DFT results

InGaZnO4 (amorphous), Zn atom (bonded to 4 O; to 5 O without the defect; 2.34 Å from the defect) at interstitial H (charge +1; as a hydroxyl; nearest metals Zn at 2.3 Å, Zn at 2.3 Å, Zn at 2.6 Å, Zn at 2.6 Å and In at 2.8 Å) / r2SCAN (remark: such values missed their lab check; a learned potential made the glass) / QCC C_Q for Zn-67: 19.2 MHz / electric-field-gradient (EFG) asymmetry η: 0.64